Computed values

amorphous InGaZnO4, O atom (bonded to 3 In and 1 Zn; 2.98 Å from the defect) at an O vacancy holding two H (charge +2; as one H on metal and a hydroxyl; the missing O was bonded to 1 In, 1 Ga and 1 Zn; nearest metals Ga at 1.8 Å, In at 2.4 Å, Zn at 2.5 Å, Zn at 3.0 Å and Ga at 3.6 Å) | HSE06 on r2SCAN geometries (remark: such values missed their lab check; a learned potential made the glass) | quadrupole coupling C_Q of ¹⁷O -3.58 MHz
a-InGaZnO (In:Ga:Zn = 1:2:1), O atom (bonded to 1 In and 2 Zn at 1.90 to 2.05 Å), no defects, quench #1 | r²SCAN (remark: such values missed their lab check; a learned potential made the glass) | quadrupole coupling C_Q of ¹⁷O 3.89 MHz | field-gradient asymmetry η 0.30
a-InGaO (In:Ga = 3:1), O atom (bonded to 3 In and 1 Ga; 2.87 Å from the defect) at interstitial H (charge -1; as H on metal; nearest metals Ga at 1.7 Å, In at 1.7 Å, Ga at 2.6 Å, In at 2.9 Å and In at 3.4 Å) | HSE06 on r2SCAN geometries (remark: such values missed their lab check; a learned potential made the glass; usually not the lowest form at this charge; includes a lasting rearrangement of the glass) | quadrupole coupling C_Q of ¹⁷O 3.72 MHz
a-InZnO (In:Zn = 1:3), O atom (bonded to 3 In and 2 Zn at 2.07 to 2.57 Å), no defects, quench #1 | r²SCAN (remark: such values missed their lab check; a learned potential made the glass; the sign means little, as η is near 1) | quadrupole coupling C_Q of ¹⁷O 1.81 MHz | field-gradient asymmetry η 0.97
a-InGaZnO (In:Ga:Zn = 5:1:3), O atom (bonded to 3 In and 2 Zn; to 2 In and 2 Zn without the defect; 2.80 Å from the defect) at an O vacancy holding one H (charge +1; as H on metal; the missing O was bonded to 3 In and 1 Zn; nearest metals Zn at 1.6 Å, In at 2.1 Å, In at 2.6 Å, Zn at 3.0 Å and In at 3.0 Å) | HSE06 on r2SCAN geometries (remark: such values missed their lab check; a learned potential made the glass) | quadrupole coupling C_Q of ¹⁷O -1.81 MHz
a-InGaZnO (In:Ga:Zn = 1:1:2), O atom (bonded to 1 In, 2 Ga and 1 Zn; 3.19 Å from the defect) at an O vacancy (charge +2; the missing O was bonded to 2 In and 1 Ga; nearest metals In at 2.2 Å, Ga at 2.5 Å, In at 2.5 Å, Zn at 3.4 Å and In at 3.9 Å) | LAK on r2SCAN geometries (remark: such values missed their lab check; a learned potential made the glass; includes a lasting rearrangement of the glass) | quadrupole coupling C_Q of ¹⁷O 3.02 MHz
a-InZnO (In:Zn = 5:1), O atom (bonded to 4 In; 3.65 Å from the defect) at interstitial H (charge +1; as a hydroxyl; nearest metals In at 2.4 Å, In at 2.5 Å, In at 2.6 Å, In at 2.8 Å and In at 3.3 Å) | r²SCAN (remark: such values missed their lab check; a learned potential made the glass) | quadrupole coupling C_Q of ¹⁷O -2.97 MHz | field-gradient asymmetry η 0.89